{"compound": "pseudomorphic tungsten monolayer on tantalum (110)", "method": "r²SCAN+rVV10", "remark": "the added element's arrangement is assumed", "d-band centre of top-layer W with respect to EF [eV]": 0.43}